* Pd5La (P6/mmm), (21-30) surface plane: DFT-r2SCAN work function φ 3.90 eV